{"formula": "ZrCo2P2", "sg": "P-3m1, No. 164", "case": "+3% uniaxial strain along [11-20]", "xc": "MACE-MPA-0 (machine-learned potential)", "mean atomic volume [A^3/atom]": 14.3}